Calculated properties

* diamond-cubic Ge in Fd-3m, interstitial H: r2SCAN, against HSE06's band edges defect donor level below the conduction band edge 0.37 eV, deepest defect transition level, from the nearer of the VBM and CBM 0.37 eV, acceptor level above the VBM 0.40 eV, E_f(H_i⁺, E_F = E_VBM) 1.89 eV